Simulation summary

## intermetallic NbFeNiIn (Imm2, #44)
HSE06 results
calculated band gap: 0.00 eV